First-principles data

the gas-phase dissociative ionization e⁻ + WCl5(OtBu) → WCl5 + OtBu⁺ (rearranged) + 2 e⁻ / ωB97M-V//ωB97X-D3(BJ) (remark: not checked against measurements) / thermochemical onset at 0 K: 8.64 eV
gas-phase dissociative electron attachment e⁻ + CrO2Et2 → CrO2Et⁻ (rearranged) + C2H5 / B2GP-PLYP-D3(BJ)//ωB97X-D3(BJ) (remark: not checked against measurements; the double hybrid and the other functionals disagree) / thermochemical onset at 0 K: 0.79 eV
gas-phase dissociative electron attachment e⁻ + TeMe(NiPr2) → Te(NiPr2)⁻ + CH3 / r²SCAN-D4//ωB97X-D3(BJ) (remark: not checked against measurements) / thermochemical onset at 0 K: 0.38 eV
the gas-phase dissociative ionization e⁻ + AsCl2(hmds) → AsCl2⁺ + hmds + 2 e⁻, hmds: bis(trimethylsilyl)amido / B2GP-PLYP-D3(BJ)//ωB97X-D3(BJ) (remark: not checked against measurements) / thermochemical onset at 0 K: 11.94 eV